{"formula": "SrZn2N2", "sg": "P-3m1", "xc": "r²SCAN", "VB1–VB2 splitting [eV]": 0.00}
{"formula": "Li2PbGeSe4", "sg": "No. 8", "xc": "r2SCAN shifted to the HSE06 gap", "static refractive index n(0)": 2.70, "optical dielectric constant": 7.30, "589 nm refractive index": 3.02, "Δn (long-wavelength limit)": 0.085, "birefringence at 589 nm": 0.157, "photon energy at which the direct absorption coefficient reaches 1 μm⁻¹ [eV]": 2.70}